DFT results

1. Cr3Ir [Pm-3n], Ga substituting for Ir, 1 in 8: PBEsol near-Fermi-level density of states (DOS, window half-width ≈ 0.4 eV) 1.248 states/eV per atom
2. tetragonal Mg2LaZn4 [#139], neutral vacancy on the magnesium sublattice, 28-atom supercell: r2SCAN+rVV10 near-Fermi-level density of states (DOS, window half-width ≈ 0.4 eV) 0.422 states/eV per atom